Computed values

At the r2SCAN meta-GGA level, the (010) monoclinic Mg4MnTaN6 surface (#8) shows an ionization potential of 3.60 eV. At the r2SCAN meta-GGA level, the (001) tetragonal CuIn3P2S2 surface (#115) shows an ionization potential of 6.29 eV.